Computed values

[RPBE on rescaled r²SCAN geometries] orthorhombic NiSi (nickel monosilicide) (Pnma), unsupported Ø 1.28 nm nanowire with [010] axial orientation, made, 36 atoms per repeat, as Ni18Si18, 300 K, current along the wire (remark: not checked against measurements): ballistic electrical conductance for a chemical potential shift of -0.2 eV = 8.20 G₀, ballistic electrical conductance for a chemical potential shift of -0.1 eV = 8.41 G₀, ballistic electrical conductance for a chemical potential shift of +0.1 eV = 7.63 G₀, ballistic electrical conductance for a chemical potential shift of +0.2 eV = 8.16 G₀
[r2SCAN meta-GGA] orthorhombic PtSi (platinum monosilicide) (Pnma), unsupported Ø 1.03 nm nanowire with [010] axial orientation, made, 20 atoms per repeat, as Pt10Si10, 300 K, current along the wire (remark: not checked against measurements): ballistic conductance = 6.11 G₀, G_ballistic/A = 0.566 ×10¹⁵ S/m², (G_bal/A)/(G_bal/A)_bulk = 1.32, ratio of electrical conductivity to that of the bulk for a common constant relaxation time = 0.868
[r2SCAN meta-GGA] CuAl2 (I4/mcm), free-standing 1.35 nm diameter [001] nanowire, 48 atoms per repeat, as Al32Cu16, 300 K, current along the wire (remark: not checked against measurements; partly reconstructed from the ideal cut): ballistic electrical conductance for a chemical potential shift of -0.2 eV = 6.13 G₀, ballistic electrical conductance for a chemical potential shift of -0.1 eV = 7.88 G₀, ballistic electrical conductance for a chemical potential shift of +0.1 eV = 7.02 G₀, ballistic electrical conductance for a chemical potential shift of +0.2 eV = 7.61 G₀
[PBEsol on rescaled r²SCAN geometries] RhSi (Pnma), free-standing 0.75 nm diameter [010] nanowire, 10 atoms per repeat, as Rh5Si5, 300 K, current along the wire (remark: not checked against measurements; functionals differ widely on its moments; its moments gain little, and may vanish with more k-points): ballistic electrical conductance for a chemical potential shift of -0.2 eV = 3.03 G₀, ballistic electrical conductance for a chemical potential shift of -0.1 eV = 3.14 G₀, ballistic electrical conductance for a chemical potential shift of +0.1 eV = 4.08 G₀, ballistic electrical conductance for a chemical potential shift of +0.2 eV = 3.48 G₀